With DFT-r2SCAN, we obtain for (Gd, Nb)-codoped t-HfO2 (P42/nmc) with dopants on 12.5% and 12.5% of cation sites, respectively (no applied stress, one SQS realization with cell contents Hf24Gd4Nb4O64) (remark: the same calculation in r2SCAN+rVV10 missed its lab check; the tetragonal cell is distorted, and is tetragonal only on average) an average clamped static dielectric constant of 39.3, a smallest eigenvalue of the static εr tensor at zero strain change of 21.8, a middle eigenvalue of the static dielectric tensor at fixed strain of 45.0 and a largest principal static εr at constant strain of 51.2.

Calculations on polar orthorhombic (Pca21) HfO2 with Ca on 6.25% of the cation sites and compensating vacancies on 3.12% of the O sites ((001) film at +2% biaxial strain, one quasi-random Hf30Ca2O62 cell, single domain, axis 1 the long one and 3 along the polarization as counted from fluorite) with r²SCAN+rVV10 (remark: not checked against measurements) yield an effective piezoelectric coefficient d33,f of a clamped film along the film normal of -5.16 pm/V.

Calculations on InP:Si (F-43m, N_Si = 6.1×10²⁰ cm⁻³, 3.12% of In sites) (periodically arranged neutral impurities, cell dimensions from r2SCAN+rVV10 for the undoped crystal, no spin-orbit interaction) with HSE06 on r²SCAN geometries (remark: this method missed its lab check) yield a calculated ΔEg on doping (host-like band edges) of -0.098 eV.

Calculations on the gas-phase dissociation TaHCl4 → TaCl4 + H with PBE0-D3(BJ)//ωB97X-D3(BJ) (remark: not checked against measurements) yield a bond strength (BDE, 0 K) of 2.39 eV.

With rev-vdW-DF2, we obtain for As in place of one Ti atom 2.2 Å below the TiN(100) surface (remark: this method missed its lab check on pure metals) a substitution energy of As for Ti (As referenced to gas-phase AsH3 minus 3/2 H2, Ti to solid Ti) of 6.05 eV and an energy of the impurity at this site relative to the same kind of site 4.2 Å deep (negative means more stable here) of 0.06 eV.

Calculations on 3C-SiC:Sb (F-43m, 0.926% of Si sites, [Sb] = 4.5×10²⁰ cm⁻³) (periodic neutral impurities, r2SCAN lattice of the undoped host, spin-orbit coupling neglected) with DFT-r2SCAN (remark: not checked against measurements) yield a no. of mobile electrons per dopant atom of 1.

With ωB97M-V//ωB97X-D3(BJ), we obtain for gaseous Zr(CF3)(OMe)3 (name: trimethoxo(trifluoromethyl)zirconium) (remark: not checked against measurements) a vertical IP of 9.97 eV, a first adiabatic ionization energy (cation relaxes to a rearranged structure) of 8.61 eV, an electron affinity (adiabatic) of 0.29 eV and a vertical detachment energy of the anion of 1.34 eV.

With DFT-r2SCAN, we obtain for an In atom (bonded to 6 O; 3.13 Å from the defect) at interstitial H (charge -1; as H on metal; nearest metals Ga at 1.6 Å, Ga at 2.0 Å, Ga at 2.4 Å, In at 3.1 Å and Ga at 3.2 Å) in amorphous In-Ga oxide (In:Ga = 1:5) (remark: not checked against measurements; a learned potential made the glass; usually not the lowest form at this charge; without the cell's charged background, about 0.2 eV higher per unit of positive charge; with the core hole its sign may differ) an initial-state In 1s core-level binding energy shift relative to the In average in the defect-free film of -0.75 eV and an initial-state In 1s core-level shift (CLS) from the same atom's binding energy in the pristine structure of -0.65 eV.

With ωB97M-V//r²SCAN+rVV10, we obtain for B2H6 on the 2×1 Si(100) surface, each dimer half OH- and half H-terminated, with the OH ends all on one side of the row (0.85 intact molecules per nm²) (remark: not checked against measurements) an adsorption energy (negative if bound) of -0.28 eV.

With ωB97M-V/SMD//B3LYP-D4, we obtain for the wet-etch reaction in which HF in water breaks the Si-Si bond of silicon modeled as a SiH2(OH)-Si(SiH3)3 cluster (microsolvated by 3 extra waters, 1 mol/L etchant, associative route) (remark: this method missed its lab check; the vibrations don't confirm a saddle) an E_elec of the Si–Si cleavage transition state TS2 relative to the sum of the isolated reactant energies of -10.5 kJ mol⁻¹.

With r²SCAN-D4//PBE0-D3(BJ), we obtain for the gas-phase reaction AlBr3(OH2) → AlBr3 + H2O (remark: this method missed its lab check) a bond strength as the dissociation enthalpy at T = 298 K of 106.8 kJ mol⁻¹.

With ωB97M-V//ωB97X-D3(BJ), we obtain for the F⁻ + SbFCl dissociation channel of isolated SbF2Cl⁻ (remark: not checked against measurements) an energy change on dissociation at 0 K of 2.87 eV.

Calculations on an O atom (bonded to 1 Ga and 2 Zn; 3.58 Å from the defect) at an O vacancy (charge 0; the missing O was bonded to 1 In and 3 Zn; nearest metals Zn at 1.5 Å, Zn at 1.7 Å, In at 1.9 Å, Zn at 2.5 Å and Zn at 3.6 Å) in amorphous multicomponent oxide with In, Ga and Zn cations in a mole ratio of 1:1:4 with DFT-r2SCAN (remark: not checked against measurements; a learned potential made the glass; with the core hole its sign may differ) yield an initial-state O 1s core-level binding energy shift relative to the O average in the defect-free film of -0.25 eV and an initial-state O 1s core-level shift (CLS) from the same atom's binding energy in the pristine structure of -0.04 eV.

Calculations on polar orthorhombic (Pca21) Hf0.5Zr0.5O2 with Sc on 6.25% of the cation sites and compensating vacancies on 1.56% of the O sites ((001)-oriented film at +1% biaxial strain, single Hf15Zr15Sc2O63 special quasirandom structure) with r²SCAN+rVV10 yield a cell volume per cation of 33.97 Å³, a d_polar, anion average, referenced to fluorite sites of 0.263 Å and an average in-plane stress (positive = tensile, negative = compressive) of 4.4 GPa.

Calculations on Al(Me-amd)I2* → AlI2* + Me-amd* on Al/Ir-terminated IrAl(110) (Me-amd: N,N'-dimethylacetamidinate) with r²SCAN+rVV10//rev-vdW-DF2 (remark: the same calculation in rev-vdW-DF2 missed its lab check; an adsorbate has partly split) yield an energy barrier for the surface reaction from the adsorbed initial state of 0.35 eV.

Calculations on Pd(OAc)⁺ formation via neutral loss of OAc from Pd(OAc)2⁺ in the gas phase with ωB97M-V//ωB97X-D3(BJ) (remark: not checked against measurements) yield an energy change on dissociation at 0 K of 2.50 eV.

With ωB97M-V//ωB97X-D3(BJ), we obtain for the gas-phase dissociation GeCl2(SMe2)⁺ → GeCl(SMe2)⁺ + Cl (remark: not checked against measurements) an energy change on dissociation at 0 K of 1.89 eV.

Calculations on the gas-phase reaction Si2H6 + HF → SiH3F + SiH4 with PBE0-D3(BJ) (remark: not checked against measurements) yield an enthalpy of reaction at 298 K of -104.7 kJ mol⁻¹ and a reaction entropy ΔSr (298 K, 1 bar) of -4 J/(mol K).

Calculations on O vacancy with added H near the amorphous Al2O3/amorphous InGaZn4O7 interface (6.4 Å into the a-InGaZn4O7 from interface 1) with DFT-r2SCAN (remark: one site in one model; a lower structure may be missing; the passivant doesn't stay bonded at the defect; includes a wider rearrangement of the stack; not checked against measurements) yield an energy released on binding a free H atom, with the defect in charge state +2 both before and after of 2.99 eV, a binding energy of H relative to a free H atom (positive if bound), Fermi level at the VBM of amorphous InGaZn4O7 of 4.37 eV and a detachment energy of hydrogen as a free atom when the Fermi level lies at midgap of amorphous InGaZn4O7 of 3.71 eV.

Calculations on m-phase ZrO2 (P21/c) with a titanium content of 6.25% of all cations (epitaxial constraint: polar phase (001), biaxial strain +2%, orientation of lowest energy for this phase, 1 SQS, Zr30Ti2O64) with r²SCAN+rVV10 (remark: not checked against measurements) yield a shortest cell edge in the pseudocubic setting of 5.133 Å, an intermediate pseudo-cubic cell parameter of 5.141 Å and a maximum pseudocubic lattice parameter of 5.370 Å.

Calculations on MoO2Cl2 adsorbed on a full inhibitor layer of hexamethyldisilazane (bound by SiMe3(NHSiMe3) + H* → SiC3H9* + SiC3H11N; 2.7 per nm²), less one molecule per cell, on amorphous Al2O3 with 7.2 OH per nm² (1.11 nm² cell) with optB88-vdW//r²SCAN+rVV10 (remark: not checked against measurements; one patch of a glass that a learned potential made; the slab has a lower form) yield an adsorption energy for molecular (undissociated) adsorption, negative if favourable of -1.20 eV.

Calculations on Ge-doped polar orthorhombic ZrO2 (Pca2₁) with Ge on 6.25% of cation sites ((001)-oriented film, ε = -2% (biaxial), one Zr30Ge2O64 special quasirandom structure, monodomain, x1 along the long cell axis, x3 along P referenced to fluorite) with DFT-PBEsol (remark: not checked against measurements) yield a stiffness coefficient C11 of 390 GPa, a stiffness coefficient C22 of 374 GPa, a stiffness coefficient C33 of 398 GPa, a stiffness coefficient C23 of 144 GPa, a stiffness coefficient C13 of 125 GPa and a stiffness coefficient C12 of 174 GPa.

Calculations on an In atom (bonded to 6 O; 3.74 Å from the defect) at an O vacancy holding two H (charge 0; as two H on metals; the missing O was bonded to 1 In and 2 Ga; nearest metals Ga at 1.9 Å, Ga at 2.0 Å, In at 2.2 Å, In at 3.2 Å and Ga at 3.2 Å) in a-In-Ga-O (cation ratio In:Ga = 1:1) with LAK on r²SCAN geometries (remark: such values missed their lab check, which had only other elements; a learned potential made the glass) yield a ¹¹⁵In C_Q of -163 MHz.

With PBEsol on r²SCAN geometries, we obtain for dissolved Hf in Ru (P63/mmc) (remark: the same calculation in r2SCAN missed its lab check on differences between solutes) an activation energy for vacancy-mediated diffusion at equilibrium, referenced to the most stable site of 5.02 eV.